Computed values

| compound | symmetry | theory | remark | formation energy [eV/atom] |
|---|---|---|---|---|
| Ta2NbRu | #225 | TPSS | - | -0.26 |
| ordered Ba0.75Sr0.25O | #221 | r2SCAN+rVV10 | - | -2.89 |
| FePt2Pd | P4/mmm | PBEsol | not the ground state | -0.17 |
| Heusler FeCo2In | Fm-3m | r2SCAN+rVV10 | - | 0.01 |
| Pb4Mg2S3Se3 | C2/m | MACE-MPA-0 (machine-learned potential) | - | -0.75 |
| Ba4CoCuO6 | #12 | HSE06 | - | -2.13 |
| YIn2SbTe6 | #6 | r2SCAN | doubtful: it includes the strain energy of another functional's geometry | -0.62 |
| BaSnTe | #187 | PBEsol | - | -0.77 |
| Ba2Ga4Te5Se3 | Pm | PBEsol | - | -0.87 |
| SrCaMgTe3 | #15 | r2SCAN+SOC | - | -1.60 |
| CaCuGeH | P4/nmm | rev-vdW-DF2 | doubtful: it includes the strain energy of another functional's geometry | -0.43 |
| Hf2TiTe6 | #12 | HSE06 | doubtful: it includes the strain energy of another functional's geometry | -0.94 |
| Bi2MoO6 | #121 | PBEsol | - | -1.57 |
| Ga4NP2As | #121 | HSE06 | - | -0.40 |
| W2IrNi | #47 | WC | - | -0.12 |
| PtIrAl2 | #119 | RPA@r2SCAN | - | -0.77 |
| KNaSr2Br6 | R3 | LDA | - | -2.30 |
| PdPt3S8 | #164 | SevenNet-0 (machine-learned potential) | doubtful: it includes the strain energy of another functional's geometry | -0.28 |
| TiZrV2Si2 | #107 | MACE-MPA-0 (machine-learned potential) | - | -0.68 |
| Cu2ZnCl4 | #111 | PET-OMat-S (machine-learned potential) | - | -0.87 |
| Ba2Ga | #139 | HSE06 | - | -0.27 |
| Pb3SnSeTe3 | #123 | LDA | - | -0.38 |
| TiNi4Ga | #216 | BEEF-vdW | - | -0.31 |
| GaAlAsSb | P3m1 | r2SCAN | - | -0.36 |
| ordered Ba2.5Sr0.5Zn | #139 | r2SCAN | - | -0.09 |
| Cr2InB | #194 | mBEEF | - | 0.24 |
| Ga3AlP2N2 | #35 | PBEsol | - | -0.40 |
| Sr2PdZnN | P4/mmm | HSE06 | - | -0.42 |
| SrPtGa3 | #107 | AM05 | - | -0.66 |
| PoAl2S4 | #87 | rVV10+SOC | - | -0.95 |
| In2Al4AsPSb4 | #8 | MS0 | - | -0.24 |
| AlPSSe3 | #1 | PBEsol | - | -0.41 |